Simulation summary

With HISS, we obtain for ZnC [No. 164] a N(E) within ~0.4 eV of E_F of 0.112 states/eV per atom.

Calculations on La3Rh9B2Ge [No. 164] with r²SCAN yield a N(E) within ~0.4 eV of E_F of 0.553 states/eV per atom.

With r²SCAN, we obtain for Co8Pt [No. 139] a N(E) within ~0.4 eV of E_F of 0.802 states/eV per atom, a spin polarization near E_F of -66.40 % and a largest atomic spin magnetic moment of 1.992 μB.

Calculations on Hf3Ti2C2N3 [No. 166] with r²SCAN yield a N(E) within ~0.4 eV of E_F of 0.290 states/eV per atom.

Calculations on a neutral missing aluminum atom (site 2 of 2) in Ir5GaAl4 [No. 123] (40-atom cell) with EV93 yield a N(E) within ~0.4 eV of E_F of 0.160 states/eV per atom.

With vdW-DF-C09, we obtain for a neutral niobium-on-tellurium antisite defect (site 2 of 3) in HfNbSeTe3 [No. 6] (24-atom cell) a N(E) within ~0.4 eV of E_F of 0.501 states/eV per atom.

Calculations on La2Au3AgAl4 [C222] with HISS yield a N(E) within ~0.4 eV of E_F of 0.411 states/eV per atom.

With r²SCAN+rVV10, we obtain for a neutral germanium-on-iridium antisite defect (10-fold site) in Ir5Ge7 [No. 107] (36-atom cell) a N(E) within ~0.4 eV of E_F of 0.198 states/eV per atom.

With DFT-LDA, we obtain for VRhSb [F-43m] a N(E) within ~0.4 eV of E_F of 0.985 states/eV per atom, a spin polarization near E_F of 87.26 % and a largest atomic spin magnetic moment of 1.188 μB.

With HSE, we obtain for Pd5Te [No. 12] (remark: doubtful: the average over energy may be far from the value at the Fermi level itself, and can even change the other way) a N(E) within ~0.4 eV of E_F of 0.470 states/eV per atom.

With r²SCAN, we obtain for Ti2WCo3AlGe2 [No. 6] a N(E) within ~0.4 eV of E_F of 0.650 states/eV per atom, a spin polarization near E_F of -7.42 % and a largest atomic spin magnetic moment of 1.074 μB.

With GGA-PBEsol, we obtain for a neutral Au vacancy (site 1 of 2) in Ba2Au3Cu [Fmmm] (36-atom cell) a N(E) within ~0.4 eV of E_F of 0.415 states/eV per atom.

With vdW-DF-cx, we obtain for a neutral missing gold atom in LaIrAuAl5 [No. 44] (32-atom cell) a N(E) within ~0.4 eV of E_F of 0.377 states/eV per atom.

With HSE, we obtain for IrCu [No. 70] a N(E) within ~0.4 eV of E_F of 0.582 states/eV per atom.

Calculations on BaSrAg6In [P3m1] with OFR2 yield a N(E) within ~0.4 eV of E_F of 0.414 states/eV per atom and an energy relative to the composition-weighted average of Sr2Ag6In and Ba2Ag6In in their P-3m1 forms of 2.499 meV/atom.

Calculations on Pt3B2 [No. 167] with r²SCAN+rVV10 yield a N(E) within ~0.4 eV of E_F of 0.135 states/eV per atom.

Calculations on cobalt incorporated on the silicon sublattice in nickel monosilicide (NiSi) [No. 59] (6.25% Co) with r²SCAN yield a N(E) within ~0.4 eV of E_F of 0.229 states/eV per atom, a spin polarization near E_F of -9.28 %, a net spin magnetic moment per cell of 1.777 μB and a largest atomic spin magnetic moment of 1.459 μB.

With GGA-PBEsol, we obtain for Cr2WMoN4 [No. 156] a N(E) within ~0.4 eV of E_F of 0.598 states/eV per atom.

With GGA-PBEsol, we obtain for L12 Pt3In [No. 221] a N(E) within ~0.4 eV of E_F of 0.695 states/eV per atom.

With r²SCAN, we obtain for silver incorporated on the nickel sublattice (site 3 of 4) in Co4Ni2Cu [No. 156] (8.33% Ag) a N(E) within ~0.4 eV of E_F of 0.829 states/eV per atom, a spin polarization near E_F of -67.35 %, a net spin magnetic moment per cell of 49.71 μB and a largest atomic spin magnetic moment of 1.932 μB.

With AM05, we obtain for PdPtNi3 [No. 6] a N(E) within ~0.4 eV of E_F of 1.539 states/eV per atom, a spin polarization near E_F of -56.89 % and a largest atomic spin magnetic moment of 0.777 μB.

With r²SCAN, we obtain for copper incorporated on the platinum sublattice (14-fold site) in Pt3NiAl4 [No. 123] (1 in 12) a N(E) within ~0.4 eV of E_F of 0.334 states/eV per atom.

With r²SCAN+D3(BJ)-ATM+SOC, we obtain for a neutral missing germanium atom in LaZn2GaGe [No. 129] (40-atom cell) a N(E) within ~0.4 eV of E_F of 0.254 states/eV per atom.

Calculations on cobalt incorporated on the palladium sublattice in FeSi-type PdAl (1 in 16) with GGA-PBEsol yield a N(E) within ~0.4 eV of E_F of 0.336 states/eV per atom.